Q: What does DFT-r2SCAN give for ScPtAl [#62]?
A: The volume is 17.5 Å^3/atom.

Task: estimate the r2SCAN+rVV10 result for BaCaPH [R3m].
Answer: volume 26.4 Å^3/atom

Task: estimate the DFT-HSE06 result for Ag₃PSe₄ [#121].
Answer: volume 25.5 Å^3/atom

Q: What does DFT-r2SCAN give for La₂SnTe [#123]?
A: The volume is 35.1 Å^3/atom.